Crystal  Symmetry  System  Theory  Remark  Result
tetragonal Al₂GaZn₂  I4/mmm, no. 139  -  r²SCAN+SOC  -  mean density of states in a window of roughly ±0.2 eV centred on EF 0.285 states/eV per atom
hexagonal Zn₂Ni₃Y  P6/mmm, no. 191  -  DFT-LDA  -  mean density of states in a window of roughly ±0.2 eV centred on EF 0.480 states/eV per atom
In2GaTe2Se  P-3m1  -  hybrid DFT (HSE06)  doubtful  mean density of states in a window of roughly ±0.2 eV centred on EF 0.423 states/eV per atom
orthorhombic MoW₂Nb₂Ta  Cmmm, no. 65  -  DFT-LDA  -  mean density of states in a window of roughly ±0.2 eV centred on EF 0.615 states/eV per atom
trigonal Zn₂CdSrSi₂  P3̄m1, no. 164  -  BEEF-vdW  -  mean density of states in a window of roughly ±0.2 eV centred on EF 0.213 states/eV per atom
tetragonal ZnIr₂V  P4/mmm, no. 123  pressure: 8 GPa  DFT (r2SCAN)  -  mean density of states in a window of roughly ±0.2 eV centred on EF 0.704 states/eV per atom; Fermi velocity averaged over the Fermi surface 5.189 10⁵ m/s
tetragonal ZnMgLa₂N  P4/mmm, no. 123  pressure: 1.5 GPa  DFT (r2SCAN)  -  mean density of states in a window of roughly ±0.2 eV centred on EF 0.666 states/eV per atom
Cu2La2Sb2N  I4/mmm  -  DFT (r2SCAN)  -  mean density of states in a window of roughly ±0.2 eV centred on EF 0.656 states/eV per atom
orthorhombic Mo₄TaNb  Cmmm, no. 65  -  DFT (r2SCAN)  -  mean density of states in a window of roughly ±0.2 eV centred on EF 0.409 states/eV per atom
orthorhombic SnCGeSi₅  Pmm2, no. 25  -  DFT-LDA  -  mean density of states in a window of roughly ±0.2 eV centred on EF 0.074 states/eV per atom
orthorhombic Al₃CuRu₂  Amm2, no. 38  -  DFT-LDA  -  mean density of states in a window of roughly ±0.2 eV centred on EF 0.437 states/eV per atom
GaTi₂N MAX phase  -  -  DFT (r2SCAN)  -  mean density of states in a window of roughly ±0.2 eV centred on EF 0.404 states/eV per atom
tetradymite-type Hf₂PTe₂  R3̄m, no. 166  -  optB88-vdW  -  mean density of states in a window of roughly ±0.2 eV centred on EF 0.338 states/eV per atom
Ti3Mg2  R-3m  -0.8% biaxial strain in the (0001) plane  r²SCAN+D3(BJ)  -  mean density of states in a window of roughly ±0.2 eV centred on EF 0.994 states/eV per atom; spin polarisation near the Fermi level -4.59 %; maximum site-projected spin moment 1.019 μ_B; elastic strain energy 1.182 meV atom⁻¹; mean in-plane stress σ∥ (positive = tensile) -1.328 GPa
BaScCu2Si2  P-3m1  -  DFT (PBEsol)  -  mean density of states in a window of roughly ±0.2 eV centred on EF 0.417 states/eV per atom; GH 50.18 GPa; E_Hill 124.0 GPa; single-crystal elastic constant C11 175.1 GPa; single-crystal elastic constant C12 42.25 GPa; single-crystal elastic constant C13 38.83 GPa
delafossite CoPdO₂  -  +3.6% shear deformation between [112̄0] and [0001]  OFR2  -  mean density of states in a window of roughly ±0.2 eV centred on EF 0.166 states/eV per atom; Fermi velocity averaged over the Fermi surface 5.116 10⁵ m/s